Simulation summary

zinc substituted for silicon at the (110) twin boundary in MnP-structured NiSi, Si substitutional site, 3.3 Å off the boundary plane, 1 solute/0.68 nm² by r2SCAN (remark: not checked against measurements) → segregation energy relative to a substitutional site in bulk NiSi (negative = favorable segregation) 0.02 eV